Simulation summary

* Zr₆Cr₃Ir₂Au intermetallic in Cmmm: DFT (PBEsol) D(E) averaged from about 0.4 eV below to about 0.4 eV above EF 0.815 states/eV per atom, spin polarisation of the electronic states near the Fermi level -25.88 %, modulus of rigidity (Hill average) 57.57 GPa, E_Hill 154.8 GPa, maximum local spin moment 0.856 μ_B, Poisson's ratio (Hill) 0.344